Computed values

SOGGA run on ZrCu4Ga (space group F-43m) finished: density of states within about 0.4 eV of the Fermi level = 0.580 states/eV per atom
r2SCAN-L run on ZnAu (space group R-3m), 2 + 2 superlattice finished: density of states within about 0.4 eV of the Fermi level = 0.294 states/eV per atom
BLYP run on hexagonal Ta4V3 (space group P6/mmm) finished: density of states within about 0.4 eV of the Fermi level = 1.079 states/eV per atom
HSE06 run on rhombohedral Mo2O3 (space group R-3c) finished: density of states within about 0.4 eV of the Fermi level = 0.111 states/eV per atom
MS-PBEl run on tetragonal LaMnCoGe2 (space group I-4m2) finished: density of states within about 0.4 eV of the Fermi level = 0.682 states/eV per atom, spin polarisation near the Fermi level = -17.93 %, largest spin moment on one atom = 3.577 μB
r2SCAN run on Zr3CuAu2Ga3Sn3 (space group P-1), -1% biaxial strain in the (010) plane finished: density of states within about 0.4 eV of the Fermi level = 0.381 states/eV per atom, energy relative to the unstrained cell = 1.830 meV/atom, mean in-plane stress, positive in tension = -1.636 GPa
r2SCAN run on cubic Y6InBiO2 (space group Fm-3m) finished: density of states within about 0.4 eV of the Fermi level = 0.830 states/eV per atom
r2SCAN run on tetragonal Sc6Ru2LiAg3 (space group I4mm) finished: density of states within about 0.4 eV of the Fermi level = 0.677 states/eV per atom, highest zone-centre vibration of the computed cell = 370.2 cm⁻¹, energy of mixing from Sc3RuAg2 and Sc3RuLi2 in the P4/mmm structure = -15.98 meV/atom
r2SCAN run on trigonal CrCoSe2 (space group P-31m) finished: density of states within about 0.4 eV of the Fermi level = 0.432 states/eV per atom, spin polarisation near the Fermi level = 58.35 %, largest spin moment on one atom = 3.428 μB
SCAN run on WPt4 (space group I4/m) finished: density of states within about 0.4 eV of the Fermi level = 0.812 states/eV per atom
r2SCAN run on tetragonal ZnPbSb2 (space group I-42d) finished: density of states within about 0.4 eV of the Fermi level = 0.142 states/eV per atom, highest zone-centre vibration of the computed cell = 195.7 cm⁻¹
TM run on monoclinic BaGeP2S8 (space group C2/m) finished: density of states within about 0.4 eV of the Fermi level = 0.141 states/eV per atom
LDA (VWN) run on Mg6IrRh2Cu3 (space group C2/m), at 3 GPa finished: density of states within about 0.4 eV of the Fermi level = 0.332 states/eV per atom
r2SCAN run on tetragonal MnFe2Al3 (space group P4/mmm) finished: density of states within about 0.4 eV of the Fermi level = 0.756 states/eV per atom, spin polarisation near the Fermi level = -53.06 %, largest spin moment on one atom = 3.118 μB
PBEsol run on monoclinic Ti8ZnPt3 (space group C2/m) finished: density of states within about 0.4 eV of the Fermi level = 0.772 states/eV per atom, shear modulus (Hill average) = 72.93 GPa, Young's modulus (Hill average) = 190.4 GPa, highest zone-centre vibration of the computed cell = 328.5 cm⁻¹, energy of mixing from Ti2Pt and Ti2Zn in the I4/mmm structure = 0.471 meV/atom, Poisson's ratio (Hill average) = 0.306
PBEsol run on orthorhombic YSc3As3S (space group Amm2) finished: density of states within about 0.4 eV of the Fermi level = 0.250 states/eV per atom, shear modulus (Hill average) = 61.31 GPa, Young's modulus (Hill average) = 150.8 GPa, highest zone-centre vibration of the computed cell = 289.7 cm⁻¹, energy of mixing from Sc4As3S and Y4As3S in the Cmmm structure = 11.82 meV/atom, Poisson's ratio (Hill average) = 0.230
SCAN+rVV10 run on WRu3Al2 (space group P4/mmm) finished: density of states within about 0.4 eV of the Fermi level = 0.476 states/eV per atom
vdW-DF-cx run on monoclinic Sr4Ag3AuBi4 (space group Cm) finished: density of states within about 0.4 eV of the Fermi level = 0.096 states/eV per atom
MS-PBEl run on orthorhombic NiAl (space group Pmmn) finished: density of states within about 0.4 eV of the Fermi level = 0.442 states/eV per atom
PBEsol run on orthorhombic SrEuAu2P2 (space group Imm2) finished: density of states within about 0.4 eV of the Fermi level = 1.284 states/eV per atom, spin polarisation near the Fermi level = 87.66 %, largest spin moment on one atom = 6.808 μB
optB88-vdW run on cubic Nb4Rh4Sn3Sb (space group P-43m), biaxially strained by +1% in the (111) plane finished: density of states within about 0.4 eV of the Fermi level = 0.918 states/eV per atom
HSE06 run on tetragonal WFe3Si2 (space group P4/mmm) finished: density of states within about 0.4 eV of the Fermi level = 0.276 states/eV per atom
rVV10 run on V3CrSe8 (space group P-3m1) (remark: doubtful: two programs disagree under rVV10) finished: density of states within about 0.4 eV of the Fermi level = 0.685 states/eV per atom, energy of mixing from VSe2 and CrSe2 in the P-3m1 structure = 5.377 meV/atom
optB88-vdW run on orthorhombic LaPtSi (space group Fdd2) finished: density of states within about 0.4 eV of the Fermi level = 0.681 states/eV per atom